With PBEsol, we obtain for AlB₃N₄ [Pm] (+5.4% shear strain between [100] and [010]) a hole mass (harmonic mean over directions) of 0.949 m_e, an energy relative to the unstrained cell of 14.20 meV/atom and a shear stress of 11.10 GPa.